Computed values

At the DFT-r2SCAN level, M-type lutetium orthotantalate shows a minimum pair distance r_min around Ta sites of 1.868 Å.
According to DFT-r2SCAN, beta-TaNO (P21/c) has a minimum pair distance r_min around Ta sites of 2.012 Å.